Simulation summary

BaPdO(AsO4) [C2/c]
functional: r2SCAN
C46: -6.6 GPa

Ag5Fe2F12 [C2/m]
functional: r2SCAN+U
C44: 7.3 GPa
C55: 9.1 GPa
C66: 14.7 GPa
C15: 9.9 GPa
C25: 3.6 GPa
C35: -2.9 GPa

La3CmO7 [Cmcm]
functional: r2SCAN
calculated min. direct gap: 0.20 eV

Cs6PdSb2 [R-3m]
functional: r2SCAN+rVV10
intraband plasma frequency: 0.20 eV
v_F,rms: 1.77 ×10⁵ m/s
smallest principal plasma frequency: 0.18 eV
ω_p,max: 0.22 eV

trigonal GST-427
functional: r2SCAN+rVV10 shifted to the HSE06 gap
refractive index perpendicular to the c axis at 589 nm: 4.11
index of refraction for c-polarized light (589 nm): 4.71
expt.: Ge4Sb2Te7 (phase not stated): refractive index = 2 (film, at 405 nm, 298 K, crystalline)

MgMnPt6 [P4/mmm]
functional: r2SCAN
absorption cross section per particle volume (C_abs/V) for a small sphere immersed in water, 400 to 700 nm: 11 μm²/μm³
absorption cross section per particle volume (C_abs/V) for a small sphere immersed in water, 700 to 1350 nm: 4.0 μm²/μm³

LiMo3O8 [C2/m]
functional: r2SCAN+U
magnetic moment: 0.00 μB per atom

La2MgSb2 [P4/mbm]
functional: r2SCAN+rVV10
electronic DOS at the Fermi energy: 0.14 per eV per atom

C3H8O6P2Zn [P2_1/c]
functional: r2SCAN+rVV10
bulk-to-shear modulus ratio: 2.01
compressional wave velocity: 4.42 km/s
shear-wave speed c_s: 2.42 km/s
Debye-averaged speed of sound: 2.70 km/s
θ_Debye: 379 K
minimal lattice thermal conductivity (k_min): 1.1 W/(m K)

Tl2CeAcS4 [P2/m]
functional: r2SCAN+rVV10
formation energy from the elements: -1.69 eV per atom

Y3SnN2 [P63/mmc]
functional: r2SCAN
formation energy from the elements: -1.54 eV per atom

Ba4Ga4SnSe12 [P-42_1c], 119Sn Mössbauer resonance
functional: r2SCAN+rVV10
Sn isomer shift relative to CaSnO3 or SnO2: 1.61 mm/s
Sn Mössbauer ΔE_Q: 0.26 mm/s
V_zz at the Sn nucleus: -3.13 ×10²¹ V/m²
quadrupole asymmetry parameter for tin: 0.00